Computed values

crystal  symmetry  system  method  density of states N(E) averaged over approximately EF ± 0.2 eV [states/eV per atom]
Hf2Zn2Ga  Cmmm  -  r2SCAN  0.409
NbMo₂S₂Se₄  Cm, #8  two-dimensional crystal, 2L  OFR2  0.446